ωB97M-V/SMD//B3LYP-D4 with no outer waters gives the aqueous conversion of [TeO2(OH)2]²⁻ (seesaw, singlet) to [TeO3]²⁻ (trigonal pyramidal, singlet) (equation balanced using liquid H2O) (remark: not checked against measurements) a ΔG°(25 °C) of -11.5 kJ mol⁻¹.

r2SCAN-D4/SMD//B3LYP-D4 with no outer waters predicts that the aqueous conversion of [Co(C3H5O3)(H2O)5]⁺ (octahedral, quartet, ligand bound by 1 carboxyl O, protonated at alcohol O) to [Co(C3H5O3)(H2O)4]⁺ (octahedral, quartet, ligand bound by 1 alcohol OH and 1 carboxyl O, protonated at coordinated alcohol O) (balanced by liquid water; ligand, in any protonation state: L-lactate) (remark: not checked against measurements) has a ΔG°(25 °C) of 0.9 kJ mol⁻¹.

LC-ωPBE-D3(BJ)/SMD//B3LYP-D4 with no outer waters predicts that the aqueous conversion of [Pb(HO2)(H2O)4]⁺ (roughly square pyramidal, singlet, ligand bound by 1 O, protonated at O) to [Pb(HO2)(H2O)3]⁺ (seesaw, singlet, ligand bound by 1 O, protonated at O) (balanced by liquid water; ligand, in any protonation state: peroxide) (remark: not checked against measurements) has a ΔG°(25 °C) of -12.8 kJ mol⁻¹.

r2SCAN-D4/SMD//B3LYP-D4 with no outer waters gives the aqueous conversion of [NiCl(OH)(H2O)4] (octahedral, triplet) to [NiCl(OH)(H2O)3] (square pyramidal, triplet) (balanced by liquid water) (remark: not checked against measurements) a ΔG°(25 °C) of 14.4 kJ mol⁻¹.

PBE0-D3(BJ)/SMD//B3LYP-D4 with no outer waters gives the aqueous conversion of [Si(C3H2O4)2(OH)(H2O)]⁻ (octahedral, singlet, ligand bound by 4 carboxyl O) to [Si(C3H2O4)2(OH)]⁻ (trigonal bipyramidal, singlet, ligand bound by 4 carboxyl O) (balanced by liquid water; ligand, in any protonation state: malonate) (remark: not checked against measurements) a ΔG°(25 °C) of -14.0 kJ mol⁻¹.

r2SCAN-D4/SMD//B3LYP-D4 with no outer waters gives the aqueous conversion of [Ru(C3H2O4)2(H2O)2]⁻ (octahedral, doublet, ligand bound by 4 carboxyl O) to [Ru(C3H2O4)(C3H3O4)(OH)(H2O)2]⁻ (octahedral, doublet, ligand bound by 3 carboxyl O, protonated at carboxyl O) (balanced by liquid water; ligand, in any protonation state: malonate) (remark: not checked against measurements) a ΔG°(25 °C) of 20.3 kJ mol⁻¹.

ωB97M-V/SMD//B3LYP-D4 with no outer waters predicts that the aqueous conversion of [Ni(C2H4O7P2)(H2O)4]²⁻ (octahedral, triplet, ligand bound by 2 phosphoryl O, protonated at alcohol O) to [Ni(C2H4O7P2)(H2O)3]²⁻ (square pyramidal, triplet, ligand bound by 2 phosphoryl O, protonated at alcohol O) (balanced by liquid water; ligand, in any protonation state: 1-hydroxyethane-1,1-diphosphonate) (remark: not checked against measurements) has a ΔG°(25 °C) of 21.6 kJ mol⁻¹.

r2SCAN-D4/SMD//B3LYP-D4 with no outer waters gives the aqueous conversion of [MoCl3(OH)(H2O)2] (octahedral, triplet) to [MoCl3(OH)(H2O)2] (octahedral, singlet) (remark: not checked against measurements) a ΔG°(25 °C) of 98.9 kJ mol⁻¹.